cubic W6Ni6C in Fd-3m / r2SCAN / highest phonon energy: 74 meV
hexagonal Sc2AsTe in P6_3/mmc / r2SCAN / highest phonon energy: 33 meV
cubic La3Te4 in I-43d / r2SCAN / highest phonon energy: 16 meV
D022 hafnium trialuminide / r2SCAN / highest phonon energy: 44 meV
Sc3SnB in Pm-3m / r2SCAN / highest phonon energy: 72 meV
cubic HfMo2 in Fd-3m / r2SCAN / highest phonon energy: 41 meV
orthorhombic Sc5AsS4 in Immm / r2SCAN / highest phonon energy: 39 meV
trigonal InSnSb in P3m1 / r2SCAN / highest phonon energy: 17 meV
ZrGa2 in Cmmm / r2SCAN / highest phonon energy: 32 meV
orthorhombic HfZr2N in Cmc2_1 / r2SCAN / highest phonon energy: 65 meV
orthorhombic YRh4Si2 in Pnma / PBEsol / highest phonon energy: 50 meV
Ta4Nb4Ru in I4/mmm / r2SCAN / highest phonon energy: 28 meV